DFT results

* TlAsP₂O₆ [P2₁]: HSE06 calculated smallest direct gap 4.835 eV
* NaHgTe [C2/m]: LDA calculated smallest direct gap 0.898 eV
* barium zirconium oxide Ba₃Zr₂O₇ [Immm], with the lattice vectors of Ba₃Ti₂O₇: LAK calculated smallest direct gap 4.232 eV
* C₂₂H₁₅Cl₂O₆P [P1]: HSE06+D3(BJ) calculated smallest direct gap 4.591 eV
* C₂₂H₈S₆ [P1̄], at 1 gigapascals: HSE06+D3 (remark: doubtful: the cell isn't fully relaxed) calculated smallest direct gap 1.555 eV
* ordered ZnS₀.₆Se₀.₄ [R3m]: AM05 calculated smallest direct gap 1.428 eV
* fergusonite LuNbO4 [C2/c], +3% biaxial strain in the (001) plane: HSE06 calculated smallest direct gap 5.510 eV, median energy of the optical transitions 9.962 eV
* bismuth oxide Bi₂O₃ [R3m]: HSE06+D3 calculated smallest direct gap 3.792 eV; vs expt.: Bi2O3 (β, tetragonal, P-421c): band gap 2.58 eV